Formula & Space group & System & Method & Remark & Result \\
\hline
α-cristobalite SiO$_2$ (101) with silanol number α$_{OH}$ = 4.9 nm⁻² (single silanols) & - & Cl atom (in Cl3HMoO2; bonded to Mo) of the adsorbed product of the step O-MoCl4* + H2O2 → O-MoCl3(OOH)* + HCl (earlier: MoCl5 binds at O-H and loses Cl as HCl), adsorption density 0.61 nm⁻² & HSE06 ΔSCF on r²SCAN+rVV10 geometries & its lab check passed, but had no case like this; the product may have lower forms & core-level Cl 2p3/2 binding energy (from the vacuum level of the adsorbate-free surface, calibrated to one measured line) 205.01 eV \\
2H-MoS$_2$ & - & vacancy–Ta defect pair ($\mathrm{V_{S}}$–$\mathrm{Ta_{Mo}}$), 2H polytype, at the measured lattice, charge -1, atom: Ta with 5 S at 2.41 to 2.43 Å and 2 Mo at 3.08 Å, part of the defect & PBEsol ΔSCF on r²SCAN geometries & such values missed their lab check, which had only other elements; the frozen core may make Ta's shifts 10 to 20% too large & core-level Ta 4f binding-energy shift (relative to Ta on Mo's site at charge -1) 0.06 eV \\
m-O$_2$Zr & - & Pb substituting for Zr, charge -1, spin 1/2, about C1 symmetry, nucleus: O with 3 Zr at 2.13 to 2.23 Å and 1 Pb at 2.38 Å, 2.38 Å from the atom with the most spin & DFT-HSE06 & this charge is never the stable one & principal ¹⁷O hyperfine value (smallest in size) -22.5 MHz; principal ¹⁷O hyperfine value (middle in size) -22.5 MHz; principal ¹⁷O hyperfine value (largest in size) -55.0 MHz; core-polarization part of the isotropic ¹⁷O hyperfine coupling 8.71 MHz \\
Mn in place of Si at the CoSi(001) (B20) / TiN(111) (Ti-terminated) coincidence interface & - & one impurity atom per 1.15 nm², near-coincidence match of 6:15 surface cells, in-plane rotation 0°, misfit accommodated by straining TiN 1.5% and -2.4% & DFT-PBEsol & the same calculation in r2SCAN missed its lab check; an idealized interface, with no sites tried inside the TiN; the interface was relaxed in a higher electronic state; the conductor would break within itself first & Rice-Wang change in the work of separation per solute atom (negative if embrittling) (solute on the TiN fracture surface) 2.64 eV \\
4H-CSi & - & O–Si defect pair ($\mathrm{O_{i}}$–$\mathrm{Si_{C}}$), C(k) site, total magnetization 1 μ_B (q = +1) and 0 μ_B (q = 0) & HISS + one-dimensional multiphonon theory with HSE06 coupling & one charge is never the lowest (negative U); from an extrapolated curve; depends on where the coupling is taken; such values missed their lab check badly, and real capture can be far faster & direct multiphonon capture cross-section at 300 K (hole capture at charge 0) 1.2e-15 cm² \\
OH-terminated amorphous InGaZnO$_4$ (6.9 OH nm⁻²) & - & band of the Ga-O stretch of OH bonded to Ga (the higher in wavenumber of 2 such; one mode per cell) at the reacting site before the step O-H* + SiMe3(NMe2) → O-SiMe3* + HNMe2, cell area 1.2 nm² & r²SCAN+rVV10 & not checked against measurements; one small patch, and a learned potential made the glass & infrared intensity (per cell, field normal to the surface) 22 km/mol \\
a-InGaZnO (In:Ga:Zn = 5:1:3) & - & In atom (bonded to 5 O at 2.14 to 2.16 Å), no defects, quench #5 & HSE06 on r²SCAN geometries & such values missed their lab check, which had only other elements; a learned potential made the glass & quadrupole coupling C_Q of ¹¹⁵In 270 MHz \\
an In dangling bond (backed by two P and one O) with added F near the interface of Al2O3 on In-terminated InP(001) & - & 0.4 Å into the InP from interface 1, the upper cation-terminated (001) face of InP against Al2O3 & DFT-r2SCAN & one site in one model; the site was built around H, so may be tight; a lower structure may be missing; the passivant also bonds to other atoms; not checked against measurements & binding energy (positive if bound) relative to a free F atom (charge 0 before and after) 5.31 eV; binding energy (positive if bound) relative to a free F atom (Fermi level at the CBM of InP) 5.31 eV \\
the reaction Ru(PhEt)(chd)* → Ru(cyclo[CH2CHCHCHCHCH])(PhEt)* + H* on Ru(10-15) precovered with 1.2 PhEt per nm² & - & 1.69 nm² cell, PhEt: ethylbenzene, chd: 1,3-cyclohexadiene & RPBE//rev-vdW-DF2 & an adsorbate's ring lies on the surface, and has nearly left its metal & activation barrier from the adsorbed reactant 0.61 eV \\
dissociation of adsorbed CCCH$_2$CH$_2$CHO into adsorbed CCCH$_2$CH$_2$CO and H on Ir(100) & - & - & rev-vdW-DF2 & this method missed its lab check & activation barrier from the adsorbed reactant 0.01 eV \\
Si$_{0.5}$Ge$_{0.5}$(100), with OH on each dimer's Si and H on its Ge, on alternate sides of the row & - & band of the O-H stretch of hydrogen-bonded OH bonded to Si (2 modes per cell) at the reacting site after the step O-H* + MoO2Cl2 → O-MoO2Cl* + HCl, cell area 1.2 nm² & rev-vdW-DF2 & not checked against measurements; one random arrangement of the alloy; the product may have lower forms & infrared intensity (per cell, field normal to the surface) 38 km/mol \\
wurtzite AlN & - & H–Zr defect pair ($\mathrm{H_{i}}$–$\mathrm{Zr_{Al}}$), q = +1, S = 1/2, approximate Cs symmetry & DD-PBE0 on HSE06 geometries & this charge is never the stable one & net spin on all the Al atoms 0.06 electrons; net spin on all the H atoms 0.50 electrons; net spin on all the N atoms 0.42 electrons; net spin on all the Zr atoms 0.02 electrons \\
hydroxylated α-Al$_2$O$_3$(0001) (5.1 terminal OH nm⁻², 5.1 bridging OH nm⁻²) & - & reaction O-H* + InMe3 → O-InMe2* + CH4 (first ligand exchange), 1.37 nm² supercell & r²SCAN+rVV10 & charges from the smooth valence density & Bader charge of the reacting In atom at the transition state 1.29 e; Bader charge of the reacting C atom at the transition state -0.48 e \\
hydrogen interstitial (H_i) in amorphous In-Si oxide with In:Si = 14:1 & - & q = -1, H attached to an O that binds In at 2.18 Å, 2.25 Å and 2.26 Å, with the second-nearest O 1.62 Å from H & DFT-r2SCAN & a learned potential made the glass; this method's wavenumbers just missed their lab check & harmonic O-H stretch wavenumber 3089 cm-1; O-H bond length 0.997 Å; Bader charge of H 0.62 e \\
surface reaction CH$_3$CH(CH$_3$)OH_ads → CH$_3$CH(CH$_3$)O_ads + H_ads on Mo(110) with 2.7 × 10¹⁴ cm⁻² of preadsorbed CH$_2$CHCH$_2$ & - & surface cell area 1.12 nm² & rev-vdW-DF2 & this method missed its lab check on clean surfaces' barriers; the barrier may be too high, as the path starts above the reactants' lowest state & activation barrier from the adsorbed reactant 0.49 eV; energy of the transition state less that on the clean surface, both relative to the gas 0.53 eV \\
anatase TiO2 (I41/amd) with Zr on 6.25% of the Ti sites (1.8×10²¹ cm⁻³) & - & periodic array of neutral dopants, at the undoped r2SCAN lattice, no spin-orbit coupling & TASK on r²SCAN geometries & not checked against measurements & shift of the valence band edge on doping (aligned at the host's cores) -0.020 eV; spectral weight kept by the valence band edge 98 %; share of the valence band edge on Zr 0.2 %; shift of the conduction band edge on doping (aligned at the host's cores) 0.038 eV; spectral weight kept by the conduction band edge 92 %; share of the conduction band edge on Zr 0.7 % \\
the aqueous cleavage of the Si-N bond of Si(NH2)3-NHSi(CH3)3 (a cluster model of SiCN) by water (helped by H3PO4) & - & 3 further explicit waters, etchant at 1 mol/L, associative path & ωB97M-V/SMD//B3LYP-D4 & this method missed its lab check & electronic energy of the second transition state relative to the separated reactants (2 H transfers) -83.9 kJ/mol \\
C on Si's site near the interface of SiO2 on 4H-SiC(1-100) & - & 5.8 Å into the amorphous SiO2 from interface 1, at a site bonded to 4 O & TASK & one site in one model; includes a wider rearrangement of the stack; not converged with the cell's size; its depth differs with its charge; the same calculation in HSE06 missed its lab check & effective correlation energy U (charge 0) 5.14 eV \\
monoclinic HfO$_2$ & - & Li–Al defect pair ($\mathrm{Li_{i}}$–$\mathrm{Al_{Hf}}$), charge +1, spin 1/2, about C1 symmetry, nucleus: Hf with 7 O at 2.06 to 2.21 Å, 3.19 Å from the atom with the most spin & r²SCAN on HSE06 geometries & - & net spin on the atom (in its Voronoi cell) -0.005 electrons \\
dissociation of adsorbed HCl into adsorbed Cl and H on Si-terminated NbSi$_2$(10-12) precovered with 5.2 Cl per nm² & - & surface cell area 1.53 nm² & harmonic transition-state theory on RPBE//rev-vdW-DF2 & - & log10 of the forward rate constant in s⁻¹ (200 °C) 8.6; log10 of the forward rate constant in s⁻¹ (300 °C) 9.3; log10 of the forward rate constant in s⁻¹ (400 °C) 9.7; log10 of the backward rate constant in s⁻¹ (300 °C, per site at unit coverages) 1.1 \\
bare CoSi2(111), ending in a Si-Co-Si trilayer & - & ordered monolayer of the phosphonic acid C6H7O3P (R-PO(OH)2 → RPO3H* + ½ H2, R = phenyl), molecular coverage 4.1 nm⁻², 2 per periodic cell & rev-vdW-DF2 & this kind of calculation missed its lab check; such tilts were far too large; a proton has passed between the heads, so the equation gives their average form; includes a rearrangement of the surface & mean tilt of the tails from the surface normal 20.5 degrees \\
NTa$_2$ & P-31m & vacancy-mediated migration of K, substitutional on the Ta site, paired with V_Ta & PBEsol on r²SCAN geometries & not checked against measurements; activation energies built on it missed their lab check & migration barrier (within the (001) plane) 5.07 eV; upper bound on the migration barrier (in all three dimensions) 5.34 eV; top of the highest hop in which the guest moves (above the lowest guest-vacancy pair) 4.48 eV \\
Al$_2$Cu & I4/mcm & vacancy-mediated migration of Os, substitutional on the Al site, paired with V_Al & optB86b-vdW on r²SCAN geometries & not checked against measurements; activation energies built on it missed their lab check & migration barrier (in all three dimensions) 1.01 eV; top of the highest hop in which the guest moves (above the lowest guest-vacancy pair) 1.01 eV \\
Al$_3$Cu$_2$ & P-3m1 & unsupported (11-20) film with a thickness of 0.41 nm, made, conduction along [0001] at 300 K, 2 atomic planes thick & DFT-r2SCAN & not checked against measurements & ballistic conductance per width 3.60 G₀/nm; ballistic conductance per cross-sectional area 0.681 ×10¹⁵ S/m²; ratio to the bulk's ballistic conductance per area 1.28; ratio to the bulk's conductivity (at the same constant relaxation time) 1.19 \\
zincite (OZn) & - & Ba substituting for Zn, neutral point defects, number density 1·10²⁰ cm⁻³ & PBEsol (partly with r²SCAN force constants) + T-matrix and Boltzmann transport & the same calculation in r2SCAN missed its lab check; the longest shear waves are probably too slow & mean phonon-defect scattering rate from the force-constant change alone (0.5 THz) 0.11 ns⁻¹; mean phonon-defect scattering rate from the force-constant change alone (1 THz) 2.2 ns⁻¹ \\
CH3CHCH2 adsorbed on Si-terminated Mo5Si3(110) & - & - & detailed balance with unit sticking on RPBE//rev-vdW-DF2 & the same calculation in rev-vdW-DF2 missed its lab check on binding energies & log10 of the desorption rate constant in s⁻¹ (200 °C) 11.0; log10 of the desorption rate constant in s⁻¹ (300 °C) 12.2; log10 of the desorption rate constant in s⁻¹ (400 °C) 12.9 \\
amorphous In-Zn oxide (In:Zn = 5:1) & - & O atom (of a hydroxyl; neighbours Zn at 2.01 Å (which has 4 O), In at 2.17 Å (5 O); H at 0.968 Å; 0.97 Å from the defect) at interstitial H (charge +1; as a hydroxyl; nearest metals Zn at 2.4 Å, In at 2.7 Å, In at 2.8 Å, In at 3.0 Å and In at 3.5 Å) & LAK on r²SCAN geometries & such values missed their lab check; a learned potential made the glass & quadrupole coupling C_Q of ¹⁷O -6.07 MHz; field-gradient asymmetry η 0.43 \\
zircon-type HfO$_4$Si & - & F–B defect pair ($\mathrm{F_{O}}$–$\mathrm{B_{Si}}$), lowest-energy structure taken separately for each charge & HSEsol & not checked against measurements & transition level above valence band (+1/0) 0.28 eV; pressure coefficient of the transition level's height above the valence band (+1/0) -10 meV/GPa; pressure coefficient of the transition level's depth below the conduction band (+1/0) 32 meV/GPa \\
In2O3 (Ia-3) with Se on 2.08% of the O sites (9.5×10²⁰ cm⁻³) & - & periodic array of neutral dopants, at the undoped r2SCAN lattice, no spin-orbit coupling & TASK on r²SCAN geometries & the same calculation in HSE06 missed its lab check; other states lie between the host-like edges & calculated change in the band gap on doping (between the host-like band edges) 0.089 eV \\
zinc-blende GaAs & F-43m & O on As's site next to Si on As's site, charge -1, spin 1/2, about C1 symmetry, nucleus: Ga with 3 As at 2.46 to 2.47 Å, with the most spin & r²SCAN on HSE06 geometries & this charge is never the stable one; the isotropic part lacks core polarization; in a test radical the isotropic part was over 25% off the all-electron value & isotropic ⁶⁹Ga hyperfine coupling a 1759 MHz; axial ⁶⁹Ga hyperfine coupling b (A∥ = a + 2b) 77.6 MHz \\
CuAu-ordered AlAs$_2$Ga & P-4m2 & Fe substituting for Al, ordered alloy & DFT-HSE06 & less sure for a partly filled d or f shell; this method missed its lab check & transition level above valence band (0/-1) 0.58 eV; transition level below conduction band (0/-1) 1.27 eV \\
fluorinated (111) facet of bixbyite In$_2$O$_3$ carrying 3.4 F per square nanometre & - & reaction In(OH)2* + F* + H2O(g) → In(OH)3* + HF(g) at a top In atom (originally bonded to 3 O and 3 F), 1.78 nm² surface cell & HSE06-D3(BJ)//r²SCAN+rVV10 & not checked against measurements & reaction energy of the ligand's uptake 0.21 eV \\